First-principles data

[phonons alone in r2SCAN, at 300 K] zirconium silicide ZrSi₂ (Cmcm), spin-orbit: if heavy: phonon-limited resistivity at 300 K in r2SCAN, with any correction for spin-orbit coupling = 17.06 μΩ cm, mean free path of electrons at 300 K in r2SCAN, with any correction for spin-orbit coupling = 15.0 nm